First-principles data

Crystal & System & Method & Remark & Nuclear quadrupole coupling constant C_Q of ¹⁷O [MHz] \\
\hline
InGaZnO$_{4}$ in the amorphous phase & O atom (bonded to 3 In and 1 Ga; 3.26 Å from the defect) at interstitial H (charge -1; as H on metal; nearest metals In at 1.8 Å, In at 2.0 Å, Ga at 3.0 Å, Ga at 3.0 Å and In at 3.1 Å) & HSE06 on r2SCAN geometries & such values missed their lab check; a learned potential made the glass; usually not the lowest form at this charge; includes a lasting rearrangement of the glass & 2.67 \\